DFT results

r2SCAN+rVV10 run on HfTeSe in P3m1 finished: exfoliation energy = 19.0 meV Å⁻², per-atom exfoliation energy = 82 meV/atom, work function difference ΔΦ between the two faces of the monolayer = 0.03 eV
r2SCAN+rVV10 run on CaCoB in No. 129 finished: exfoliation energy = 79.4 meV Å⁻², per-atom exfoliation energy = 167 meV/atom, N(EF) of the monolayer = 0.59 per eV per atom, monolayer work function = 3.46 eV, layer thickness z_max − z_min from atomic coordinates = 4.59 Å